How well do first-principles methods describe β-InI3?

Formation energy: measured: -238 kJ/mol, or -0.6167 eV/atom (formation enthalpy, 298 K); -56.5 kcal/mol, or -0.613 eV/atom (formation enthalpy, 298 K); -55 kcal/mol, or -0.596 eV/atom (formation enthalpy, 298 K) | calculated: r²SCAN -0.62 eV/atom; r2SCAN+rVV10 -0.581 eV/atom
Cohesive energy: measured: 2.06 eV per atom (heats of formation) | calculated: r²SCAN 2.16 eV/atom; r2SCAN+rVV10 2.33 eV/atom
Density: measured: 4.69 g/cm³ (monoclinic, 298 K) | calculated: rev-vdW-DF2 4.731 g/cm³; r²SCAN 4.34 g/cm³; r2SCAN+rVV10 4.79 g/cm³; r2SCAN+D3(BJ) 4.671 g/cm³